DFT results

Compound & Symmetry & Method & N(E) within ~0.2 eV of EF [states/eV per atom] \\
\hline
MoN₂Ta & P4/mmm, no. 123 & TPSS & 0.549 \\